DFT results

[ωB97M-V/C-PCM//B3LYP-D4] the aqueous cleavage of the Si-O bond of Si(OSiH3)2(OH)-OSiH3 (a cluster model of SiO2) by HF with acetic acid, 3 further explicit waters, etchant at 1 mol/L, its parts already together, associative path (remark: this method missed its lab check; the change with temperature is unreliable): lg(k/s⁻¹) per bond from Eyring theory at 80 °C and c(preassociated etchant) = 1 mol/L = 2.2
[r²SCAN-D4/SMD//B3LYP-D4] aqueous Si(OH)3-OSi(OH)3 + HF2⁻ reaction (Si–O cleavage, SiO2 cluster model), no further explicit waters, etchant at 1 mol/L, associative path (remark: this method missed its lab check; the change with temperature is unreliable; with so few waters the separated reactants lie too high, so the etchant seems too reactive): log₁₀(k_TST/s⁻¹) per bond (80 °C, [etchant] = 1 M) = 6.0
[PBE0-D3(BJ)/SMD//B3LYP-D4] reaction of H3O⁺(aq) with the GaP model cluster Ga(OH)2(H2O)-PH2 that hydrolyzes the Ga–P bond, microsolvated by 3 additional H2O, c(etchant) = 1 mol/L, bond hydrolysis (remark: this method missed its lab check; the change with temperature is unreliable; the metal has fewer neighbors than in many solids, so may react far more easily than its film; the metal may hold too few waters; ωB97M-V's barriers on metals are below measured ones): log₁₀(k_TST/s⁻¹) per bond (80 °C, [etchant] = 1 M) = 4.8, log₁₀(k_TST/s⁻¹) per bond (160 °C, [etchant] = 1 M) = 5.3
[ωB97M-V/C-PCM//B3LYP-D4] NH3-induced splitting of Si(OSiH3)(OH)2-OSiH3 (SiO2 model cluster) at its Si–O bond under aqueous conditions, 3 extra explicit H2O, [etchant] = 1 M, associative pathway (remark: this method missed its lab check; the change with temperature is unreliable): log₁₀(k_TST/s⁻¹) per bond (80 °C, [etchant] = 1 M) = -8.6